DFT results

Task: estimate the rev-vdW-DF2 result for adsorbed AlH(CH3)Cl on Al-terminated NiAl(100).
Answer: length of the Al–H bond in the adsorbed state 1.78 angstrom